Calculations on the (1 1 0) facet of MgSrBaAs₂ [#36] (13.1 Å film) with HSE06 yield an ionization potential (IP) of 3.10 eV.
With HSE06, we obtain for the (112̄0) facet of InNiRbCl₆ [#149] (9.5 Å film) an ionization potential (IP) of 7.80 eV.
With HSE06+D3(BJ), we obtain for a 2D form of PtNa₂I₆ [#148] (2 layers) an ionization potential (IP) of 6.88 eV.
With HSE06+D3, we obtain for a 2D form of InClBr₂ [#5] (1 layer) an ionization potential (IP) of 8.34 eV.
Calculations on the (0 1 0) facet of ordered Ga₀.₅Al₀.₅N [#8] (7.9 Å film) with PBEsol+D3 yield an ionization potential (IP) of 5.74 eV.
Calculations on a film, in (100) orientation, of AgCsBr₂ (about 10 Å thick) with HSE06 yield an ionization potential (IP) of 6.14 eV.
Calculations on the (1 1 0) facet of RuBa₂LiO₆ [#225] (5.6 Å film) with HSE06 yield an ionization potential (IP) of 5.93 eV.
With r2SCAN, we obtain for the (1 0 0) facet of ZrNaRb₂OF₅ [#107] (9.2 Å film) an ionization potential (IP) of 6.54 eV.
Calculations on a 2D form of Mo₃S₅Te [#8] (2 layers) with r2SCAN+SOC (remark: doubtful) yield an ionization potential (IP) of 4.62 eV.
With rev-vdW-DF2, we obtain for a sheet of WSSe [Pm] (2 layers) (remark: doubtful) an ionization potential (IP) of 5.34 eV.
Calculations on the (0 0 1) facet of Cd₃O₂Cl₂ [#14] (14.9 Å film) with LDA yield an ionization potential (IP) of 6.37 eV.
Calculations on the (0 1 0) facet of Sc₄N₂Se₃ [#12] (5.5 Å film) with HSE06 yield an ionization potential (IP) of 4.70 eV.
Calculations on the (11-20) surface of InGaPSb [P3m1] (6.3 Å film) with r2SCAN yield an ionization potential (IP) of 5.11 eV.
With r2SCAN+D3(BJ), we obtain for the (100) surface of GaAl2N3 [I-4m2] (9.4 Å film) an ionization potential (IP) of 5.86 eV.
Calculations on a sheet of Ga2SeS [Cm] (1 layer) with r2SCAN+D4 (remark: doubtful) yield an ionization potential (IP) of 6.18 eV.
With r2SCAN, we obtain for the (1 1 0) facet of K₂FrAs [#225] (8.8 Å film) an ionization potential (IP) of 2.41 eV.
With LDA, we obtain for the (1 1 0) facet of perite BiPbO₂Cl (10.2 Å film) an ionization potential (IP) of 5.56 eV.
With HSE06, we obtain for a film, in (010) orientation, of dicalcium manganate (Ca₂MnO₄) (about 14 Å thick (on the ordered crystal's own axes), with Mg for the outermost Ca) an ionization potential (IP) of 7.15 eV.
Calculations on the (110) surface of La3AuS6 [P-1] (7.1 Å film) with r2SCAN yield an ionization potential (IP) of 5.49 eV.
Calculations on the (112̄0) facet of ZnLaPS [#166] (6.5 Å film) with HISS yield an ionization potential (IP) of 4.78 eV.
With PBEsol, we obtain for a phosphorus substitutional on arsenic (PAs) in a sheet of GeAsSe (1 in 12) an ionization potential (IP) of 4.67 eV.
With HSE12s, we obtain for the (010) surface of In3GaNAs3 [Cm] (4.0 Å film) an ionization potential (IP) of 5.90 eV.
With WC, we obtain for the (1 0 1) facet of Cu₂BeI₄ [#121] (5.3 Å film) an ionization potential (IP) of 5.36 eV.
Calculations on the (1 1 0) facet of VCsCl₆ [#216] (17.7 Å film) with LDA yield an ionization potential (IP) of 7.13 eV.